DFT results

- Heusler ScNi2In: AM05+SOC density of states within about 0.2 eV of the Fermi level 0.609 states/eV per atom, mean Fermi velocity 4.886 10⁵ m/s